Compound & Space group & Theory & Result \\
\hline
Y$_5$RhSe$_4$ (yttrium rhodium selenide) & I4/mmm, No. 139 & r2SCAN meta-GGA & mean imaginary part of the interband dielectric function from 800 to 2500 nm 20 \\
Ba2Pt7O18 & P-1 & r2SCAN meta-GGA & C$_{24}$ -22.6 GPa; C$_{25}$ -7.3 GPa; C$_{26}$ -13.1 GPa; C$_{34}$ -2.2 GPa; C$_{35}$ -21.0 GPa; C$_{36}$ 8.7 GPa \\
Fe$_5$Rh$_6$Zn intermetallic & Immm, No. 71 & r2SCAN meta-GGA & d ln μ/d ln V of the magnetic moment μ 0.27; bulk modulus under hydrostatic loading 212 GPa \\
HfMnGe & Pnma & r²SCAN+SOC & MAE/V 0.70 MJ/m³; magnetocrystalline anisotropy energy 0.22 meV per magnetic atom \\